Calculated properties

## cubic perovskite NbO3Sr (100) in Pm-3m, cubic, another termination
r²SCAN results
E_vac − EF: 2.50 eV

## Ca3Ge2Mg6Si3 in P63/m, hexagonal
HSE results
calculated lowest direct bandgap: 0.73 eV